{"compound": "SSe₃TeZn₅", "space_group": "#160", "system": "(112̄0) slab, 6.0 Å film", "method": "HSE", "mean distance to the nearest neighbour [Å]": 2.399, "distance between the film's outermost nuclei [Å]": 4.784, "shortest distance between two atoms [Å]": 2.267}
{"compound": "TaRu intermetallic", "system": "(010)-oriented film, about 10 Å thick, with Ni for the outermost Ru", "method": "GGA-PBEsol", "mean distance to the nearest neighbour [Å]": 2.629, "height between the outermost atoms [Å]": 9.210, "distance from a replaced site to the nearest atom of the rest of the film [Å]": 2.558}
{"compound": "Ti₂Al intermetallic", "space_group": "#62", "system": "(001) slab, 12.6 Å film", "method": "r²SCAN", "mean distance to the nearest neighbour [Å]": 2.736, "distance between the film's outermost nuclei [Å]": 11.20, "shortest distance between two atoms [Å]": 2.668}
{"compound": "YPd2ZnGa2", "space_group": "P-3m1", "system": "(10-10) surface, 11.0 Å film", "method": "r²SCAN", "mean distance to the nearest neighbour [Å]": 2.588, "distance between the film's outermost nuclei [Å]": 9.855, "shortest distance between two atoms [Å]": 2.407}
{"compound": "LiRhS2", "space_group": "P-3m1", "system": "(10-10) surface, 6.2 Å film", "method": "r²SCAN", "mean distance to the nearest neighbour [Å]": 2.378, "distance between the film's outermost nuclei [Å]": 4.830, "shortest distance between two atoms [Å]": 2.319}
{"compound": "CaRhGa₃ intermetallic", "space_group": "#107", "system": "(100) slab, 10.5 Å film", "method": "r²SCAN", "mean distance to the nearest neighbour [Å]": 2.579, "distance between the film's outermost nuclei [Å]": 8.634, "shortest distance between two atoms [Å]": 2.419}
{"compound": "BGa₃N₂P₂", "space_group": "#156", "system": "(112̄0) slab, 6.7 Å film", "method": "r²SCAN", "mean distance to the nearest neighbour [Å]": 1.848, "distance between the film's outermost nuclei [Å]": 6.436, "shortest distance between two atoms [Å]": 1.404}
{"compound": "GaAl4P4As", "space_group": "Imm2", "system": "(100) surface, 5.8 Å film", "method": "HSE", "mean distance to the nearest neighbour [Å]": 2.347, "distance between the film's outermost nuclei [Å]": 4.475, "shortest distance between two atoms [Å]": 2.316}
{"compound": "Mg₄NiCu intermetallic", "space_group": "#124", "system": "(101) slab, 8.0 Å film", "method": "r²SCAN", "mean distance to the nearest neighbour [Å]": 2.518, "distance between the film's outermost nuclei [Å]": 6.693, "shortest distance between two atoms [Å]": 2.332}
{"compound": "CuInSn intermetallic", "space_group": "#129", "system": "(100) slab, 4.5 Å film", "method": "r²SCAN", "mean distance to the nearest neighbour [Å]": 2.641, "distance between the film's outermost nuclei [Å]": 2.310, "shortest distance between two atoms [Å]": 2.619}
{"compound": "sodium gallium oxide NaGaO₂", "system": "(010)-oriented film, about 7 Å thick, with Cu for the outermost Na", "method": "GGA-PBEsol", "mean distance to the nearest neighbour [Å]": 1.855, "height between the outermost atoms [Å]": 6.128, "distance from a replaced site to the nearest atom of the rest of the film [Å]": 1.807}
{"compound": "ZrSnPtS6", "space_group": "Cm", "system": "sheet, 1 layer", "method": "r²SCAN+rVV10", "mean distance to the nearest neighbour [Å]": 2.459, "height between the outermost atoms [Å]": 3.015, "lattice constant a [Å]": 3.617, "lattice constant b [Å]": 18.29}
{"compound": "Ga₂PoSe₄", "space_group": "#87", "system": "(100) slab, 11.3 Å film", "method": "HSE", "mean distance to the nearest neighbour [Å]": 2.461, "distance between the film's outermost nuclei [Å]": 10.52, "shortest distance between two atoms [Å]": 2.362}
{"compound": "Sc2Ta3C4", "space_group": "C2/m", "system": "(001) surface, 13.7 Å film", "method": "r²SCAN", "mean distance to the nearest neighbour [Å]": 2.172, "distance between the film's outermost nuclei [Å]": 12.17, "shortest distance between two atoms [Å]": 2.121}
{"compound": "Cr₂Mn intermetallic", "system": "(0001)-oriented film, about 12 Å thick ({111} on the underlying cubic axes), with V for the outermost Cr", "method": "GGA-PBEsol", "mean distance to the nearest neighbour [Å]": 2.337, "height between the outermost atoms [Å]": 11.08, "distance from a replaced site to the nearest atom of the rest of the film [Å]": 2.329}
{"compound": "Lu₂Cu₂In intermetallic", "space_group": "#127", "system": "(100) slab, 7.2 Å film", "method": "r²SCAN", "mean distance to the nearest neighbour [Å]": 2.647, "distance between the film's outermost nuclei [Å]": 5.859, "shortest distance between two atoms [Å]": 2.459}